compound; system; method; remark; result
monolayer MoS2 with 5.7 × 10¹⁴ cm⁻² of adsorbed hydrogen; surface area of 1.40 nm² per cell; r2SCAN+rVV10; this coverage is unstable against its neighbours, or a lower structure was missed; "average Bader charge, before surface modification, on surface S atoms that receive 1 added H -0.66 e; mean net atomic charge (Bader) after modification, surface S with 1 added H neighbours -0.38 e; pre-modification average S–Mo back-bond distance (bonds that remain unbroken) at surface S sites that bind 1 added H 2.403 Å; dbb(S–Mo), mean over intact back bonds, after modification, surface S bonded to 1 added H 2.616 Å"
(2×1)-reconstructed Si(100) with one H on every dimer atom after H→F exchange of 1.7 per nm²; surface area of 1.18 nm² per cell; r2SCAN+rVV10; -; "average Bader charge, before surface modification, on surface Si atoms that receive 1 added F 0.68 e; mean net atomic charge (Bader) after modification, surface Si with 1 added F neighbours 0.81 e; average backbond length to Si before the modification for surface Si bound to 1 of the added F (intact backbonds only) 2.373 Å; avg. Si-Si back bond length, modified surface, intact bonds, surface Si with 1 added F 2.375 Å"
α-quartz SiO2(0001), 9.7 geminal silanols/nm², after 3.5 OH/nm² were exchanged for F; surface area of 1.44 nm² per cell; r2SCAN+rVV10; -; "average Bader charge, before surface modification, on surface Si atoms that receive 1 added F 3.35 e; mean net atomic charge (Bader) after modification, surface Si with 1 added F neighbours 3.36 e; pre-modification average Si–O back-bond distance (bonds that remain unbroken) at surface Si sites that bind 1 added F 1.620 Å; dbb(Si–O), mean over intact back bonds, after modification, surface Si bonded to 1 added F 1.611 Å"
initially bare anatase TiO2(101), after adsorbing 0.9 HF per nm²; 1.16 nm² cell; r2SCAN+rVV10; -; "average Bader charge, before surface modification, on surface O atoms that receive 1 added H -1.04 e; mean net atomic charge (Bader) after modification, surface O with 1 added H neighbours -1.23 e; pre-modification average O–Ti back-bond distance (bonds that remain unbroken) at surface O sites that bind 1 added H 1.829 Å; dbb(O–Ti), mean over intact back bonds, after modification, surface O bonded to 1 added H 2.025 Å"